First-principles data

neon–krypton neutral-atom pair in isolation, lowest electronic state found / scalar-relativistic r2SCAN / HOMO energy at 1.6 Å: -5.43 eV / HOMO energy at 1.8 Å: -6.92 eV / HOMO energy at 2 Å: -8.02 eV / HOMO energy at 2.2 Å: -8.72 eV / HOMO energy at 2.4 Å: -9.14 eV / HOMO energy at 2.6 Å: -9.38 eV